Computed values

r²SCAN+rVV10 run on TiAl(101) on Sr-ended SrHfO3(010) (orthorhombic perovskite structure) finished: interlayer distance at the interface = 2.34 Å
r²SCAN+rVV10 run on film of Ir(001) on ZnGa2O4(001) (spinel type) finished: interlayer distance at the interface = 1.78 Å